Crystal; Symmetry; Case; experimental value; Theory; Result
Au₆PdIn; I4/mmm; -; -; GGA-PBEsol; softest optical mode frequency at q = 0 (negative if unstable) 49.44 cm^-1
WHf₃Se₅Te₃; P3m1; -; -; r²SCAN+rVV10; softest optical mode frequency at q = 0 (negative if unstable) 15.21 cm^-1
cotunnite HfO₂; -; (001) in-plane biaxial strain of -1.2%; unstrained HfO2 (phase not stated): electronic permittivity = 4 (refractive index squared), refractive index = 1.95 (infrared); GGA-PBEsol; "softest optical mode frequency at q = 0 (negative if unstable) 84.37 cm^-1; average high-frequency dielectric constant 5.775; isotropically averaged refractive index n(λ → ∞) 2.403"
Be₂HgCd₂S₅; R3m; -; -; r²SCAN; softest optical mode frequency at q = 0 (negative if unstable) 22.41 cm^-1
InRh₂Zn; Fm-3m; -; -; SG4; softest optical mode frequency at q = 0 (negative if unstable) 172.3 cm^-1
Sc₄GeSe₂O; P2/m; -; -; MACE-MPA-0 (machine-learned potential); softest optical mode frequency at q = 0 (negative if unstable) 81.12 cm^-1
AuBa₂; R-3m; -; -; GGA-PBEsol; "softest optical mode frequency at q = 0 (negative if unstable) 59.99 cm^-1; phonon-induced electrical resistivity parallel to the basal plane at 300 K 45.56 μΩ-cm; 300 K lattice-scattering resistivity along c 41.39 μΩ-cm; λep 0.358; electron mean free path λ (300 K) 5.665 nm"
CsRb2P; Fm-3m; -; -; HSE; softest optical mode frequency at q = 0 (negative if unstable) 57.70 cm^-1
Pd₂La₂GeAs; P-6m2; at 2 GPa; -; r²SCAN; softest optical mode frequency at q = 0 (negative if unstable) 43.97 cm^-1
Y₂SbSe; R-3m; at the lattice parameters of Sc₂SbSe; -; r²SCAN; softest optical mode frequency at q = 0 (negative if unstable) 165.2 cm^-1
double perovskite ScBa₂SbO₆; -; (001) in-plane biaxial strain of +2.25%; -; r²SCAN; "softest optical mode frequency at q = 0 (negative if unstable) 105.8 cm^-1; average high-frequency dielectric constant 4.211; isotropically averaged refractive index n(λ → ∞) 2.052; birefringence n∥ − n⊥ relative to the optic axis 0.008"
Au₂RbK₂CsP₂; Pm; -; -; r²SCAN; softest optical mode frequency at q = 0 (negative if unstable) 39.36 cm^-1
ordered Mg₀.₅Zn₀.₅O; I4₁/amd; -; -; r²SCAN; softest optical mode frequency at q = 0 (negative if unstable) 164.8 cm^-1
RuSi; Pnma; at the lattice parameters of NiSi; -; HSE; softest optical mode frequency at q = 0 (negative if unstable) 138.3 cm^-1
Co₂Ru₃Mo; P-6m2; -; -; GGA-PBEsol; softest optical mode frequency at q = 0 (negative if unstable) 83.22 cm^-1
CSi₃; P-6m2; (0001) in-plane biaxial strain of +2.25%; -; r²SCAN; softest optical mode frequency at q = 0 (negative if unstable) 92.48 cm^-1